Formula; System; Functional; Remark; Result
amorphous InGaZnO4 with a low mass density of 5.53 g cm⁻³; "In atom (neighbours O at 2.09, 2.10, 2.12, 2.14 and 2.18 Å; nearest metal Zn at 2.94 Å; 5.31 Å from the defect) at an O vacancy holding one H (charge 0; as H on metal; the missing O was bonded to 3 In and 1 Zn; nearest metals In at 1.8 Å, Zn at 2.2 Å, In at 2.5 Å, In at 2.7 Å and In at 2.8 Å)"; r²SCAN; "a learned potential made the glass; it may ionize in a larger cell; this form is never the stable one in HSE06"; "s-channel spin population in the atom's projector augmented-wave sphere 0.005 electrons; spin-up minus spin-down p occupancy of the atom's PAW sphere 0.003 electrons; local d spin magnetization in the PAW sphere 0.001 electrons"
amorphous In-Ga-Zn oxide (In:Ga:Zn = 2:3:1); "O atom (neighbours Ga at 1.90 Å (which has 3 O), Ga at 1.96 Å (5 O), In at 2.13 Å (5 O); 2.66 Å from the defect) at an O vacancy holding two H (charge +1; as H2; the missing O was bonded to 1 In, 2 Ga and 1 Zn; nearest metals Ga at 2.1 Å, Ga at 2.3 Å, In at 2.4 Å, Zn at 2.8 Å and Ga at 3.4 Å)"; HSE06 on r2SCAN geometries; "a learned potential made the glass; this form is never the stable one in HSE06"; "s-channel spin population in the atom's projector augmented-wave sphere 0.006 electrons; spin-up minus spin-down p occupancy of the atom's PAW sphere 0.047 electrons"
amorphous In-Ga-Zn-O (In:Ga:Zn = 1:4:1); "O atom (neighbours Ga at 1.98 Å (which has 5 O), In at 2.10 Å (5 O), Ga at 2.13 Å (4 O), In at 2.15 Å (6 O); 2.5 Å from the defect) at an O vacancy holding two H (charge +1; as H2; the missing O was bonded to 1 In and 2 Ga; nearest metals Ga at 2.1 Å, In at 2.5 Å, Ga at 2.6 Å, Ga at 2.9 Å and Ga at 3.4 Å)"; HSE06 on r2SCAN geometries; "a learned potential made the glass; this form is never the stable one in HSE06"; "s-channel spin population in the atom's projector augmented-wave sphere 0.003 electrons; spin-up minus spin-down p occupancy of the atom's PAW sphere 0.029 electrons"
amorphous Ga-Zn oxide (Ga:Zn = 1:1); "Zn atom (neighbours O at 1.86, 1.92 and 1.97 Å; nearest metal Zn at 2.84 Å; 1.97 Å from the defect) at an O vacancy (charge +1; the missing O was bonded to 1 Ga and 3 Zn; nearest metals Zn at 1.9 Å, Zn at 2.0 Å, Zn at 2.1 Å, Ga at 2.1 Å and Ga at 3.2 Å)"; r²SCAN; "a learned potential made the glass; this form is never the stable one in HSE06"; "s-channel spin population in the atom's projector augmented-wave sphere 0.009 electrons; spin-up minus spin-down p occupancy of the atom's PAW sphere 0.016 electrons; local d spin magnetization in the PAW sphere 0.011 electrons"